First-principles data

Compound & Symmetry & Method & Formation energy [eV/atom] \\
\hline
triclinic Li₂Cu₂Mg₂PH₄Br₉ & P1, triclinic & r²SCAN & -0.97 \\
trigonal CsCu₁₅Sn₁₆ & P3̄m1, trigonal & r2SCAN+rVV10 & -0.02 \\
CsScO2 & P63/mmc & r2SCAN+rVV10 & -2.89 \\
Na2CaPd2 & I4/mmm & r²SCAN & -0.27 \\
tetragonal AgMg₁₅O₁₆ & I4/mmm, tetragonal & r²SCAN & -2.75 \\
monoclinic CoW₃N₆ & Cm, monoclinic & r²SCAN & -0.13 \\
orthorhombic Cd₂SbN₃ & Cmc2₁, orthorhombic & r2SCAN+rVV10 & 0.25 \\
triclinic Sc₁₇Ti₄Ta₄C₂₁ & P1̄, triclinic & r²SCAN & -0.72 \\
trigonal MnFeGe & P3̄m1, trigonal & r²SCAN & -0.06 \\
tetragonal ordered ScHf₀.₅Ti₀.₅Ir₂ & I4/mmm, tetragonal & r²SCAN & -1.00 \\
K2Y2Se3 & R-3m & r2SCAN+rVV10 & -1.74 \\
rhombohedral InSnO₂ & R3̄m, rhombohedral & r²SCAN & -1.40 \\